{"formula": "C1 N5 Nb2 Zr4", "sg": "Pm, no. 6", "case": "-2% biaxial strain in the (100) plane", "xc": "GGA-PBE", "density of states within about 0.4 eV of the Fermi energy [states/eV per atom]": 0.326}